{"formula": "defect chalcopyrite HgAl2Te4", "xc": "r2SCAN+rVV10", "theoretical minimum vertical gap between the valence and conduction bands [eV]": 1.57}
{"formula": "Rb6(TeO3)TeF2", "sg": "P3m1", "xc": "HSE06", "theoretical minimum vertical gap between the valence and conduction bands [eV]": 3.02}
{"formula": "Ge(NH2)2", "sg": "Cmc21", "xc": "HSE06", "theoretical minimum vertical gap between the valence and conduction bands [eV]": 1.95}
{"formula": "Ca2ZnP2", "sg": "Pmmn", "xc": "r²SCAN", "theoretical minimum vertical gap between the valence and conduction bands [eV]": 0.78}
{"formula": "SrUON2", "sg": "Imma", "xc": "HSE06", "theoretical minimum vertical gap between the valence and conduction bands [eV]": 1.97}
{"formula": "Sr(OCN)2", "sg": "Fdd2", "xc": "HSE06", "theoretical minimum vertical gap between the valence and conduction bands [eV]": 6.64}
{"formula": "TlVO2F2", "sg": "Amm2", "xc": "HSE06", "theoretical minimum vertical gap between the valence and conduction bands [eV]": 4.45, "theoretical band gap with SOC [eV]": 3.42}
{"formula": "TaO2(ClO2)", "sg": "P321", "xc": "r2SCAN+rVV10", "theoretical minimum vertical gap between the valence and conduction bands [eV]": 2.88}